Computed values

Crystal & Symmetry & Functional & Bulk modulus B [GPa] \\
\hline
Ta7B4C4 & Immm & r²SCAN & 321 \\